According to PET-OMat-S (machine-learned potential), BaPb4Se5 (Immm, no. 71) has a formation energy of -0.85 eV/atom.
According to DFT (r2SCAN), Be substituting for Ge in A15 V3Ge (Pm-3n) (1 in 8) has a N(E) within ~0.4 eV of E_F of 1.230 states/eV per atom.
According to DD-r2SCANH, a V(Ta) (q = 0) center in BrCl2OTa (C2/m, no. 12) (30-site supercell) has a computed width of the largest electronic gap close to E_F of 2.139 eV, a computed HOMO-LUMO energy gap ΔE_HL of 1.099 eV, a M_tot per cell of 1 Bohr magnetons and a maximum local spin moment of 0.271 Bohr magnetons.
According to HISS, Cu3Ti(10-10) surface (P6_3/mmc, no. 194) (film 9.2 angstroms in thickness) (remark: doubtful: it includes the strain energy of another functional's geometry) has a surface energy of 1.60 J m-2.
According to hybrid DFT (HSE06), the (001) surface of GdBiO4 (P21/c) (7.7 Å film) has an E_vac − E_VBM of 6.94 eV.
At the AM05 level, BrK3O(100) surface (P4/mbm, no. 127) (film 10.9 angstroms in thickness) shows an E_vac − E_VBM of 1.09 eV.
According to DFT (PBEsol), CaO2Y2(100) surface (I4/mmm, no. 139) (film 7.8 angstroms in thickness) (remark: doubtful) has a N(E) within ~0.2 eV of E_F of 0.716 states/eV per atom.
According to RS-DDH, a V(In) (q = 0) center in AsInO4 (Cmcm, no. 63) (36-site supercell) (remark: doubtful) has a computed width of the largest electronic gap close to E_F of 1.834 eV.